- triclinic KMoTe₂ (P1̄, #2): r2SCAN+rVV10 bulk modulus K 51 GPa
- pyrochlore Nd₂Pt₂O₇: r²SCAN density 9.27 g/cc, E_compound − E_competing phases -76 meV atom⁻¹
- tetragonal LiCuBeSnS₄(112) surface (I4̄, #82): r²SCAN surface formation energy 0.67 J/m2
- tetragonal Ca₄As₂Se (I4̄2d, #122), neutral Se vacancy (V(Se)), Se-rich chemical potentials: r²SCAN defect formation enthalpy ΔH_f 4.90 eV
- monoclinic Cu₇HgW₈O₃₂ (C2, #5): r2SCAN+U bulk modulus K 140 GPa
- NbRh2Zn (Fm-3m): r²SCAN formation energy -0.54 eV/atom
- cubic Mg₂Ti₃Se₈ (P2₁3, #198), Cu interstitial (Cuᵢ): r2SCAN+rVV10 relaxation volume Ω_rel of an interstitial copper atom 1.3 Å³, change in total magnetic moment of the cell on adding one Cu atom 0.78 μB
- MnF2 (Fm-3m): r²SCAN modulus of rigidity 36 GPa, E-modulus 99 GPa [measured: MnF2 (rutile, P42/mnm): shear modulus = 30.84 GPa (298 K, Hill average from single-crystal elastic constants, resonance)]
- orthorhombic ThZr₂N₄ (Cmcm, #63): r²SCAN net spin moment 0.00 μB per atom
- tetragonal MgCo₂Ge₂ (I4/mmm, #139): r²SCAN density 6.49 g/cc, E_compound − E_competing phases 84 meV atom⁻¹, atomisation energy per atom 3.87 eV/atom, density of states at the Fermi level 0.38 per eV per atom
- tetragonal RhIr₈ (I4/mmm, #139): r²SCAN formation energy -0.01 eV/atom
- Ca2FeAlO5 (Ima2): r2SCAN+U formation energy -2.91 eV/atom [measured: formation enthalpy = -5070 kJ/mol for Ca4Al2Fe2O10 (298 K)]
- tetragonal Cu₂BeSnS₄ (I4̄, #82), S vacancy (V(S)): the study of a defect in DD-RSH-CAM (with r2SCAN's lattice and size correction) DD-RSH-CAM acceptor ionisation energy of the defect, measured from the valence band edge 2.29 eV, depth of the deepest anion vacancy level from the nearest band edge (DD-RSH-CAM) 0.26 eV
- perovskite ThTaN₃: HSE computed minimum direct band gap 0.90 eV, computed energy gap including spin-orbit interaction 0.60 eV
- RbTaI2Br4 (Ama2): HSE computed bandgap 1.83 eV
- rhombohedral YMg₁₆Si₇O₃₁F (R3m, #160): r2SCAN0 volume per atom 9.6 Å³ per atom
- AgCuHgSnS4 (I-4): r²SCAN net spin moment 0.00 μB per atom
- monoclinic Cu₂Al₂SeS₃(201̄) surface (C2, #5): r²SCAN surface formation energy 0.58 J/m2
- triclinic K₂Sr₁₄Ge₃Te₉ (P1, #1): r2SCAN+rVV10 modulus of rigidity 20 GPa, E-modulus 50 GPa
- orthorhombic ordered K₀.₅Li₀.₅C (Pmmn, #59): r²SCAN modulus of rigidity 16 GPa, E-modulus 40 GPa
- tetragonal MnNi₃Al₄ (P4/mmm, #123), neutral Mn vacancy (V(Mn)): r²SCAN change in total supercell magnetisation on introducing a vacancy 3.43 μB
- triclinic BiZr₇W₁₆O₆₄ (P1, #1): r²SCAN computed bandgap 1.70 eV
- orthorhombic ZnGaPS (Pca2₁, #29), Cu dopant on a Zn site (Cu(Zn)): the study of a defect (r2SCAN, against HSE06's band edges, with one trapped carrier's self-interaction removed) defect formation enthalpy at mid-gap E_F under the growth conditions most favourable to the defect -0.10 eV
- alpha-ZrW₂O₈(210) surface: r2SCAN+rVV10 (remark: a learned potential puts a cut that couldn't be used 0.22 J/m² lower) EA (semi-local DFT) 4.44 eV, semi-local DFT ionization potential (IP) 8.60 eV
- rhombohedral Hf₃PbB₅ (R3̄m, #166): r²SCAN volume per atom 12.6 Å³ per atom
- tetragonal CaLaAsTe (P4₂/mmc, #131): r2SCAN+rVV10 volume per atom 30.7 Å³ per atom
- trigonal RbHf₂N₃ (P3̄m1, #164): HSE computed minimum direct band gap 3.37 eV, computed energy gap including spin-orbit interaction 2.51 eV
- InAlO3 (P63/mmc): a search for surface states (r2SCAN) computed intrusion of empty surface bands into the bulk gap 0.57 eV, computed energy by which filled surface states extend into the bandgap 0.64 eV, computed energy range of the band gap covered by surface states 1.21 eV
- monoclinic LiMgAlNb₆O₁₁(111̄) surface (P2₁/m, #11): r²SCAN (remark: may be polar) surface formation energy 1.58 J/m2
- triclinic Cs₂C₁₄Te₃ (P1̄, #2): r2SCAN+rVV10 volume per atom 20.3 Å³ per atom
- rhombohedral Ni₂ZnGaGe₂ (R3m, #160): GGA-PBEsol volume per atom 14.6 Å³ per atom
- rhombohedral Li₃In₄N₄ (R3m, #160): r²SCAN volume per atom 13.7 Å³ per atom